Calculated properties

hydrogenated amorphous silicon carbonitride (SiCN:H) with 39% H (modelled as Si36N22C28H54), reaction Si-N + HBr → Si-Br + H-N of one molecule with one Si-N bond, at one 1.77 Å bond picked as typical, with the attacked Si bonded to 1 N and 3 C, and the leaving N to 3 Si at angles of 113° and 119° to the bond, with the molecule beside it, before it reacts by r²SCAN+rVV10 (remark: the glass is a bond-switching model; the molecule is no longer intact at the start) => distance between the attacked Si and the leaving N 1.90 angstrom, distance between the attacked Si and the Br of the molecule 4.24 angstrom, internuclear distance r from the transferred H to the Br of the attacking molecule 2.56 angstrom, distance of the transferred hydrogen atom from the leaving nitrogen atom 1.06 angstrom